Computed values

rhombohedral TlRb$_2$SbF$_6$ [R3, No. 146] by r2SCAN meta-GGA -> shortest Sb–F bond length 2.01 Å, shortest Tl–F bond length 2.55 Å, shortest Rb–F bond length 2.75 Å
monoclinic Hf$_2$TeS$_6$ [C2/m, No. 12] by r²SCAN+rVV10 -> shortest Hf–S bond length 2.54 Å, shortest Te–S bond length 2.64 Å
BaIn11Sn [C2/m] by r2SCAN meta-GGA -> In–In nearest-neighbor distance 3.06 Å, shortest In–Sn bond length 3.14 Å, shortest Ba–Sn bond length 3.82 Å
KPaO2S [P4mm] by r2SCAN meta-GGA -> shortest Pa–O bond length 2.15 Å, shortest Pa–S bond length 2.70 Å, shortest K–O bond length 3.06 Å
MnPd7P2 [I4/mmm] by r2SCAN meta-GGA -> shortest Pd–P bond length 2.36 Å, shortest Mn–Pd bond length 2.79 Å
Ti2MnIr2CuAl2 [P-4m2] by r2SCAN meta-GGA -> shortest Ti–Ir bond length 2.57 Å, shortest Ti–Mn bond length 2.57 Å, shortest Ir–Al bond length 2.59 Å, shortest Mn–Al bond length 2.59 Å, shortest Cu–Al bond length 2.61 Å
orthorhombic AuCa$_2$Ba [Cmcm, No. 63] by r2SCAN meta-GGA -> shortest Ca–Au bond length 3.10 Å, shortest Ba–Au bond length 3.38 Å
tetragonal Ni$_4$La$_2$GeSi$_3$ [P$\bar{4}$m2, No. 115] by r2SCAN meta-GGA -> shortest Ni–Si bond length 2.36 Å, shortest Ni–Ge bond length 2.39 Å, shortest La–Ni bond length 3.14 Å
Ca2Pt5Be4 [Fmmm] by r2SCAN meta-GGA -> shortest Pt–Be bond length 2.26 Å, shortest Ca–Pt bond length 3.16 Å
monoclinic PtNb$_2$Se$_4$S$_2$ [C2/m, No. 12] by r²SCAN+rVV10 -> shortest Pt–S bond length 2.33 Å, shortest Pt–Se bond length 2.46 Å, shortest Nb–S bond length 2.50 Å, shortest Nb–Se bond length 2.61 Å
tetragonal MoY$_2$O$_6$ [P4$_2$/mnm, No. 136] by r2SCAN meta-GGA -> shortest Mo–O bond length 1.92 Å, shortest Y–O bond length 2.23 Å
triclinic AsCl$_{11}$ [P$\bar{1}$, No. 2] by r²SCAN+rVV10 -> Cl–Cl nearest-neighbor distance 2.13 Å, shortest As–Cl bond length 2.23 Å
monoclinic Co$_3$Fe$_5$ [P2/m, No. 10] by r2SCAN meta-GGA -> shortest Fe–Co bond length 2.43 Å
orthorhombic Zn$_2$Pd$_2$Ca$_3$ [Pbcm, No. 57] by r2SCAN meta-GGA -> shortest Pd–Zn bond length 2.58 Å, shortest Ca–Zn bond length 3.00 Å, shortest Ca–Pd bond length 3.01 Å
cubic Bi$_3$Yb$_4$ [I$\bar{4}$3d, No. 220] by r²SCAN+rVV10 -> shortest Yb–Bi bond length 3.16 Å
Y2Ni3B6 [Cmmm] by r2SCAN meta-GGA -> B–B nearest-neighbor distance 1.74 Å, shortest Ni–B bond length 2.13 Å, shortest Y–B bond length 2.73 Å
monoclinic Cr$_2$Mo$_6$V$_3$ [C2/m, No. 12] by r2SCAN meta-GGA -> Cr–Cr nearest-neighbor distance 2.50 Å, shortest V–Mo bond length 2.60 Å, Mo–Mo nearest-neighbor distance 2.65 Å
tetragonal Mg$_8$La [I4/mmm, No. 139] by r2SCAN meta-GGA -> Mg–Mg nearest-neighbor distance 3.04 Å, shortest La–Mg bond length 3.29 Å
Ca2PdPt3Sb4 [P-4m2] by r2SCAN meta-GGA -> shortest Pt–Sb bond length 2.59 Å, shortest Pd–Sb bond length 2.69 Å, shortest Ca–Pd bond length 3.39 Å
hexagonal Ga$_6$Ni$_4$Ca [P$\bar{6}$m2, No. 187] by r2SCAN meta-GGA -> shortest Ni–Ga bond length 2.40 Å, shortest Ca–Ga bond length 3.07 Å
hexagonal Bi$_3$Y$_5$S [P6$_3$/mcm, No. 193] by r²SCAN+rVV10 -> shortest Y–S bond length 2.80 Å, shortest Y–Bi bond length 3.16 Å
tetragonal Co$_9$MoTa$_2$ [P4/mmm, No. 123] by r2SCAN meta-GGA -> Co–Co nearest-neighbor distance 2.50 Å, shortest Mo–Co bond length 2.50 Å, shortest Ta–Co bond length 2.55 Å
orthorhombic InMgLiO$_3$ [Imm2, No. 44] by r2SCAN meta-GGA -> shortest Mg–O bond length 2.11 Å, shortest Li–O bond length 2.13 Å, shortest In–O bond length 2.14 Å
rhombohedral NpHICl [R3m, No. 160] by r²SCAN+rVV10 -> shortest Np–H bond length 2.31 Å, shortest Np–Cl bond length 2.87 Å, shortest H–I bond length 3.14 Å
tetragonal Np$_2$BaCs$_2$O$_7$ [I4/mmm, No. 139] by r2SCAN meta-GGA -> shortest Np–O bond length 1.95 Å, shortest Ba–O bond length 2.95 Å, shortest Cs–O bond length 3.13 Å
FePt2Cu [R-3m] by r2SCAN meta-GGA -> shortest Fe–Pt bond length 2.65 Å, shortest Pt–Cu bond length 2.67 Å
orthorhombic AlCuNa$_2$As$_2$ [Ibam, No. 72] by r2SCAN meta-GGA -> shortest Al–As bond length 2.50 Å, shortest Cu–As bond length 2.57 Å, shortest Na–As bond length 2.93 Å
tetragonal Ni$_3$Ta$_2$ [P4/nmm, No. 129] by r2SCAN meta-GGA -> shortest Ta–Ni bond length 2.57 Å
K2GeSe4 [P21/c] by r²SCAN+rVV10 -> shortest Ge–Se bond length 2.27 Å, Se–Se nearest-neighbor distance 2.36 Å, shortest K–Se bond length 3.28 Å
orthorhombic W$_2$V$_3$Si$_3$ [Ibam, No. 72] by r2SCAN meta-GGA -> Si–Si nearest-neighbor distance 2.38 Å, V–V nearest-neighbor distance 2.38 Å, shortest V–Si bond length 2.47 Å, shortest W–Si bond length 2.51 Å
orthorhombic AlAu$_2$Mg$_6$ [Immm, No. 71] by r2SCAN meta-GGA -> shortest Au–Al bond length 2.54 Å, shortest Mg–Au bond length 2.66 Å, shortest Mg–Al bond length 3.01 Å
hexagonal EuK$_3$Ge$_2$O$_7$ [P6$_3$/mmc, No. 194] by r2SCAN meta-GGA -> shortest Ge–O bond length 1.74 Å, shortest Eu–O bond length 2.29 Å, shortest K–O bond length 2.93 Å